Task: estimate the LDA result for TaWV2S8 (P3m1) (remark: doubtful).
Answer: E_form -1.08 eV per atom

Task: estimate the PET-OMAD-S (machine-learned potential) result for Cu2 Nb1 Si4 Ti1 (P4mm).
Answer: E_form -0.52 eV per atom

Q: What does HSE06 give for Cu3 Zn5 (Cmmm) (remark: doubtful: it includes the strain energy of another functional's geometry)?
A: The E_form is -0.08 eV per atom.

Task: estimate the LDA result for Li3 S1 Sb1 Se3 (Cm).
Answer: E_form -0.79 eV per atom